DFT results

compound  case  theory  remark  result
amorphous SiO2 with 4.1 OH per nm²  reaction O-H* + O-MoOCl3* → (O)2MoOCl2* + HCl (later ligand exchange; following O-H* + MoOCl4 → O-MoOCl3* + HCl; the grafted Mo is bonded to one O and one OH of the surface), 1.45 nm² cell  transition-state theory on RPBE//r2SCAN+rVV10  r2SCAN+rVV10 missed its lab check on barriers; one patch of a glass that a learned potential made  log10 of k in 1/s for the activated step at a temperature of 100 °C 2.0; log10 of k in 1/s for the activated step at a temperature of 200 °C 4.2; log10 of k in 1/s for the activated step at a temperature of 300 °C 5.6; log10 of k in 1/s for the activated step at a temperature of 400 °C 6.6
otherwise clean Si(001)-2×1, with its top layer of Ge  reaction PH* → P* + H* (decomposition of an adsorbed fragment; the group's H moves to a surface Ge atom that is two bonds from its site) bridging the two atoms of one dimer (Ge and Ge), 2.36 nm² cell  transition-state theory on rev-vdW-DF2//r2SCAN+rVV10  r2SCAN+rVV10 missed its lab check on barriers  log10 of k in 1/s for the activated step at a temperature of 400 °C 3.3; log10 of k in 1/s for the activated step at a temperature of 600 °C 5.5; log10 of k in 1/s for the activated step at a temperature of 800 °C 6.9; log10 of k in 1/s for the activated step at a temperature of 1000 °C 7.8
clean Si(001)-2×1, calculated in a cell of four dimers  reaction SiH3CH3(g) → SiH2CH3* + H* (dissociative adsorption) at the two atoms of one dimer (bare Si and bare Si), 1.18 nm² cell  transition-state theory on r2SCAN+rVV10  this method missed its lab check on barriers  common logarithm of the rate constant in s⁻¹ for the adsorbed reactant to cross the barrier at 800 °C 10.9; common logarithm of the rate constant in s⁻¹ for the adsorbed reactant to cross the barrier at 1000 °C 11.1
H/Si(001)-(2×1) with one subsurface P atom under the active site  reaction H* + H* → H2(g) (recombinative desorption) at the two atoms of one dimer (Si-H and Si-H), surface cell area 2.36 nm²  transition-state theory on r2SCAN+rVV10  this method missed its lab check on barriers  log10 of k in 1/s for the activated step at a temperature of 400 °C -2.4; log10 of k in 1/s for the activated step at a temperature of 600 °C 1.4; log10 of k in 1/s for the activated step at a temperature of 800 °C 3.8; log10 of k in 1/s for the activated step at a temperature of 1000 °C 5.4